DFT results

Q: What does DFT (PBEsol) give for one adsorbed W atom on a (0001)-oriented Ti substrate compressed by 3% along both in-plane directions (remark: functionals disagree on its spin; the clean slab's structure differs between functionals)?
A: The shortest interatomic distance to Ti at the equilibrium adsorption site (lowest in energy) is 2.41 angstrom, the height h at the preferred adsorption site, above the top atom of the clean surface is 1.21 angstrom and the abs(m_s) of the adatom from Hirshfeld partitioning, lowest-energy adsorption site is 0.00 μ_B.

Q: What does rev-vdW-DF2 give for an Os monomer on the bare TiN(111) surface with Ti termination (remark: the program warned about an electronic state)?
A: The shortest interatomic distance to Ti at the equilibrium adsorption site (lowest in energy) is 2.40 angstrom, the height h at the preferred adsorption site, above the top atom of the clean surface is 1.79 angstrom, the QTAIM (Bader) charge at the minimum-energy site is -1.21 e and the abs(m_s) of the adatom from Hirshfeld partitioning, lowest-energy adsorption site is 0.05 μ_B.